{"formula": "trigonal KGeP", "sg": "P3m1, no. 156", "xc": "DFT (PBEsol)", "C13 [GPa]": 18.91, "C33 [GPa]": 58.54, "C44 [GPa]": 19.16, "polycrystalline Poisson's ratio ν (Hill average)": 0.246, "polycrystalline longitudinal elastic wave velocity vl [km/s]": 4.673, "transverse elastic wave velocity in the polycrystal [km/s]": 2.711}
{"formula": "tetragonal ordered Cs0.5K1.5Se", "sg": "P-4m2, no. 115", "xc": "DFT (PBEsol)", "C13 [GPa]": 10.21, "C33 [GPa]": 27.96, "C44 [GPa]": 4.56, "polycrystalline Poisson's ratio ν (Hill average)": 0.328, "polycrystalline longitudinal elastic wave velocity vl [km/s]": 2.949, "transverse elastic wave velocity in the polycrystal [km/s]": 1.493}
{"formula": "MoVS2Se2", "sg": "P-6m2", "xc": "r2SCAN+D3(BJ)", "C13 [GPa]": 12.75, "C33 [GPa]": 48.66, "C44 [GPa]": 14.60, "maximum atom-resolved spin moment [μ_B]": 0.992, "polycrystalline Poisson's ratio ν (Hill average)": 0.219}
{"formula": "NiAs-type IrSb", "xc": "r2SCAN meta-GGA", "C13 [GPa]": 113.2, "C33 [GPa]": 356.5, "C44 [GPa]": 76.70, "polycrystalline Poisson's ratio ν (Hill average)": 0.330, "polycrystalline longitudinal elastic wave velocity vl [km/s]": 4.508, "transverse elastic wave velocity in the polycrystal [km/s]": 2.272}
{"formula": "rhombohedral TiTaC", "sg": "R3m, no. 160", "xc": "DFT (PBEsol)", "C13 [GPa]": 119.2, "C33 [GPa]": 311.8, "C44 [GPa]": 15.95, "isotropically averaged Drude plasma energy [eV]": 4.592, "intraband plasma frequency ωp (E ∥ ab) [eV]": 4.315, "ħω_p,c [eV]": 5.102}
{"formula": "rhombohedral ordered LiMg0.5Zn0.5N", "sg": "R3m, no. 160", "xc": "DFT (PBEsol)", "C13 [GPa]": 64.45, "C33 [GPa]": 204.0, "C44 [GPa]": 103.5, "polycrystalline Poisson's ratio ν (Hill average)": 0.192, "polycrystalline longitudinal elastic wave velocity vl [km/s]": 7.862, "transverse elastic wave velocity in the polycrystal [km/s]": 4.852}
{"formula": "tetragonal ordered In0.4Ga0.6N", "sg": "I-4m2, no. 119", "xc": "DFT (PBEsol)", "C13 [GPa]": 133.6, "C33 [GPa]": 229.4, "C44 [GPa]": 109.5, "polycrystalline Poisson's ratio ν (Hill average)": 0.294, "Vickers hardness predicted by an empirical model [GPa]": 11.82, "polycrystalline longitudinal elastic wave velocity vl [km/s]": 6.402}
{"formula": "rhombohedral LuH2Cl", "sg": "R-3m, no. 166", "xc": "rVV10", "C13 [GPa]": 11.18, "C33 [GPa]": 50.79, "C44 [GPa]": 11.09, "polycrystalline Poisson's ratio ν (Hill average)": 0.255}
{"formula": "tetragonal ordered CdS0.6Te0.4", "sg": "I-4m2, no. 119", "xc": "DFT (PBEsol)", "C13 [GPa]": 45.52, "C33 [GPa]": 59.12, "C44 [GPa]": 21.29, "polycrystalline Poisson's ratio ν (Hill average)": 0.364, "polycrystalline longitudinal elastic wave velocity vl [km/s]": 3.676, "transverse elastic wave velocity in the polycrystal [km/s]": 1.701}
{"formula": "CrAg8", "sg": "I4/mmm", "xc": "DFT (PBEsol)", "C13 [GPa]": 104.1, "C33 [GPa]": 142.7, "C44 [GPa]": 56.23, "maximum atom-resolved spin moment [μ_B]": 3.870, "polycrystalline Poisson's ratio ν (Hill average)": 0.362, "polycrystalline longitudinal elastic wave velocity vl [km/s]": 4.011}
{"formula": "rhombohedral Cs4ZnSb2", "sg": "R-3m, no. 166", "xc": "DFT (PBEsol)", "C13 [GPa]": 5.30, "C33 [GPa]": 27.43, "C44 [GPa]": 2.84, "polycrystalline Poisson's ratio ν (Hill average)": 0.315, "polycrystalline longitudinal elastic wave velocity vl [km/s]": 2.104, "transverse elastic wave velocity in the polycrystal [km/s]": 1.093}
{"formula": "rhombohedral AgLaTe2", "sg": "R-3m, no. 166", "xc": "optB88-vdW", "C13 [GPa]": 39.56, "C33 [GPa]": 61.56, "C44 [GPa]": 12.40, "polycrystalline Poisson's ratio ν (Hill average)": 0.377, "polycrystalline longitudinal elastic wave velocity vl [km/s]": 3.201, "transverse elastic wave velocity in the polycrystal [km/s]": 1.422}
{"formula": "tetragonal TaRhIr2", "sg": "P4/mmm, no. 123", "xc": "r2SCAN meta-GGA", "C13 [GPa]": 235.5, "C33 [GPa]": 525.5, "C44 [GPa]": 247.9, "polycrystalline Poisson's ratio ν (Hill average)": 0.245, "polycrystalline longitudinal elastic wave velocity vl [km/s]": 5.647, "transverse elastic wave velocity in the polycrystal [km/s]": 3.283}
{"formula": "HfAl2", "sg": "P6/mmm", "xc": "DFT (PBEsol)", "C13 [GPa]": 76.00, "C33 [GPa]": 195.2, "C44 [GPa]": 85.77, "polycrystalline Poisson's ratio ν (Hill average)": 0.258, "polycrystalline longitudinal elastic wave velocity vl [km/s]": 5.279, "transverse elastic wave velocity in the polycrystal [km/s]": 3.014}
{"formula": "CaScTeSe", "sg": "R3m", "xc": "DFT (PBEsol)", "C13 [GPa]": 43.80, "C33 [GPa]": 98.03, "C44 [GPa]": 51.31, "isotropically averaged Drude plasma energy [eV]": 3.591, "intraband plasma frequency ωp (E ∥ ab) [eV]": 3.929, "ħω_p,c [eV]": 2.793}
{"formula": "rhombohedral BaPdInSn", "sg": "R3m, no. 160", "xc": "DFT (PBEsol)", "C13 [GPa]": 35.44, "C33 [GPa]": 59.55, "C44 [GPa]": 22.70, "isotropically averaged Drude plasma energy [eV]": 4.107, "intraband plasma frequency ωp (E ∥ ab) [eV]": 4.456, "ħω_p,c [eV]": 3.299}
{"formula": "K2AlInTe4", "sg": "I-42m", "xc": "BEEF-vdW", "C13 [GPa]": 7.88, "C33 [GPa]": 52.85, "C44 [GPa]": 9.77, "polycrystalline Poisson's ratio ν (Hill average)": 0.249, "polycrystalline longitudinal elastic wave velocity vl [km/s]": 2.771, "transverse elastic wave velocity in the polycrystal [km/s]": 1.602}
{"formula": "tetragonal Ti2ZnGa", "sg": "P4/mmm, no. 123", "xc": "DFT (PBEsol)", "C13 [GPa]": 111.5, "C33 [GPa]": 168.2, "C44 [GPa]": 116.4, "polycrystalline Poisson's ratio ν (Hill average)": 0.299, "polycrystalline longitudinal elastic wave velocity vl [km/s]": 5.665, "transverse elastic wave velocity in the polycrystal [km/s]": 3.034}
{"formula": "Zr2MoPd", "sg": "P4/mmm", "xc": "DFT (PBEsol)", "C13 [GPa]": 109.2, "C33 [GPa]": 235.4, "C44 [GPa]": 41.98, "isotropically averaged Drude plasma energy [eV]": 4.267, "intraband plasma frequency ωp (E ∥ ab) [eV]": 4.303, "ħω_p,c [eV]": 4.192}
{"formula": "trigonal ordered LiBa0.5Ca0.5As", "sg": "P-3m1, no. 164", "xc": "optB88-vdW", "C13 [GPa]": 24.10, "C33 [GPa]": 67.18, "C44 [GPa]": 35.60, "polycrystalline Poisson's ratio ν (Hill average)": 0.192, "polycrystalline longitudinal elastic wave velocity vl [km/s]": 4.711, "transverse elastic wave velocity in the polycrystal [km/s]": 2.910}
{"formula": "Nb2RuCu", "sg": "P4/mmm", "xc": "HSE06 hybrid DFT", "C13 [GPa]": 193.0, "C33 [GPa]": 292.8, "C44 [GPa]": 113.1, "polycrystalline Poisson's ratio ν (Hill average)": 0.367, "polycrystalline longitudinal elastic wave velocity vl [km/s]": 5.554, "transverse elastic wave velocity in the polycrystal [km/s]": 2.549}
{"formula": "rhombohedral ordered ZnSn0.5Si0.5O3", "sg": "R3, no. 146", "xc": "DFT (PBEsol)", "C13 [GPa]": 80.12, "C33 [GPa]": 225.9, "C44 [GPa]": 19.77, "polycrystalline Poisson's ratio ν (Hill average)": 0.371, "polycrystalline longitudinal elastic wave velocity vl [km/s]": 6.065, "transverse elastic wave velocity in the polycrystal [km/s]": 2.744}
{"formula": "Pb3ZnS4", "sg": "P4/mmm", "xc": "HSE06 hybrid DFT", "C13 [GPa]": 16.83, "C33 [GPa]": 94.97, "C44 [GPa]": 14.02, "polycrystalline Poisson's ratio ν (Hill average)": 0.278, "polycrystalline longitudinal elastic wave velocity vl [km/s]": 3.466, "transverse elastic wave velocity in the polycrystal [km/s]": 1.922}
{"formula": "tetragonal LaHfIr2", "sg": "P4/mmm, no. 123", "xc": "DFT (PBEsol)", "C13 [GPa]": 131.0, "C33 [GPa]": 265.2, "C44 [GPa]": 39.31, "isotropically averaged Drude plasma energy [eV]": 5.045, "intraband plasma frequency ωp (E ∥ ab) [eV]": 5.130, "ħω_p,c [eV]": 4.870}
{"formula": "rhombohedral MgTa2C", "sg": "R-3m, no. 166", "xc": "DFT (PBEsol)", "C13 [GPa]": 63.50, "C33 [GPa]": 238.6, "C44 [GPa]": 51.71, "isotropically averaged Drude plasma energy [eV]": 2.899, "intraband plasma frequency ωp (E ∥ ab) [eV]": 2.760, "ħω_p,c [eV]": 3.158}
{"formula": "hexagonal YHCl2", "sg": "P6_3/mmc, no. 194", "xc": "rVV10", "C13 [GPa]": 10.00, "C33 [GPa]": 33.23, "C44 [GPa]": 8.17, "polycrystalline Poisson's ratio ν (Hill average)": 0.251}
{"formula": "trigonal CaMg5As4", "sg": "P-3m1, no. 164", "xc": "r2SCAN meta-GGA", "C13 [GPa]": 27.23, "C33 [GPa]": 99.88, "C44 [GPa]": 32.31, "polycrystalline Poisson's ratio ν (Hill average)": 0.265, "polycrystalline longitudinal elastic wave velocity vl [km/s]": 5.381, "transverse elastic wave velocity in the polycrystal [km/s]": 3.043}
{"formula": "tetragonal MgLuNO", "sg": "P4/mmm, no. 123", "xc": "DFT-LDA", "C13 [GPa]": 93.75, "C33 [GPa]": 409.9, "C44 [GPa]": 136.6, "polycrystalline Poisson's ratio ν (Hill average)": 0.195, "polycrystalline longitudinal elastic wave velocity vl [km/s]": 6.631, "transverse elastic wave velocity in the polycrystal [km/s]": 4.080}
{"formula": "rhombohedral ZnSiN2", "sg": "R3m, no. 160", "xc": "rev-vdW-DF2", "C13 [GPa]": 87.29, "C33 [GPa]": 353.6, "C44 [GPa]": 75.56, "polycrystalline Poisson's ratio ν (Hill average)": 0.277, "polycrystalline longitudinal elastic wave velocity vl [km/s]": 7.910, "transverse elastic wave velocity in the polycrystal [km/s]": 4.392}
{"formula": "tetragonal BeCdSn2P4", "sg": "I-4, no. 82", "xc": "r2SCAN meta-GGA", "C13 [GPa]": 53.28, "C33 [GPa]": 113.6, "C44 [GPa]": 53.40, "polycrystalline Poisson's ratio ν (Hill average)": 0.259, "polycrystalline longitudinal elastic wave velocity vl [km/s]": 5.348, "transverse elastic wave velocity in the polycrystal [km/s]": 3.050}
{"formula": "hexagonal RbNbS2", "sg": "P-6m2, no. 187", "xc": "DFT (PBEsol)", "C13 [GPa]": 33.08, "C33 [GPa]": 171.9, "C44 [GPa]": 42.93, "polycrystalline Poisson's ratio ν (Hill average)": 0.240, "polycrystalline longitudinal elastic wave velocity vl [km/s]": 5.330, "transverse elastic wave velocity in the polycrystal [km/s]": 3.118}
{"formula": "rhombohedral ordered SnS1.75Te0.25", "sg": "R3m, no. 160", "xc": "HSE06 hybrid DFT", "C13 [GPa]": 21.53, "C33 [GPa]": 93.75, "C44 [GPa]": 25.47, "polycrystalline Poisson's ratio ν (Hill average)": 0.240, "polycrystalline longitudinal elastic wave velocity vl [km/s]": 4.115, "transverse elastic wave velocity in the polycrystal [km/s]": 2.407}